Computed values

Ta5Ni4P4 (P-1), V_Ta× center (11-fold site), 26-atom cell
functional: mBEEF
density of states within about 0.4 eV of the Fermi level: 0.480 states/eV per atom

LaSc2Ga2 (I4/mmm)
functional: r2SCAN+SOC
density of states within about 0.4 eV of the Fermi level: 0.877 states/eV per atom

Ti6ZnBi (Pm-3), Ge_Bi center, 1 in 4
functional: r2SCAN+rVV10
density of states within about 0.4 eV of the Fermi level: 1.252 states/eV per atom

La4SnAsS2 (P2/m)
functional: HISS
density of states within about 0.4 eV of the Fermi level: 0.243 states/eV per atom

Y2Pt3PdGe4 (P-4m2), V_Ge× center (site 3 of 3), 30-atom cell
functional: r2SCAN+D3(BJ)-ATM
density of states within about 0.4 eV of the Fermi level: 0.452 states/eV per atom

La3RuIn (R3c), Pb_In center, 1 in 6
functional: DFT (LDA)
density of states within about 0.4 eV of the Fermi level: 0.849 states/eV per atom

NbSiSb (P4/nmm)
functional: DFT (r2SCAN)
density of states within about 0.4 eV of the Fermi level: 0.199 states/eV per atom

Ti6RhCu (Fmmm), Ni_Cu center, 1 in 4
functional: DFT (r2SCAN)
density of states within about 0.4 eV of the Fermi level: 1.000 states/eV per atom